Calculated properties

Formula  Symmetry  Case  Theory  Result
triclinic Ca3LaCr2Ti2O12  P1, No. 1  -  r2SCAN+U  ΔHf -3.2 eV per atom
monoclinic calcium terbium manganese oxide (CaTb3Mn4O12)  Pm, No. 6  (100) facet  r2SCAN meta-GGA  surface energy 1.4 J/m^2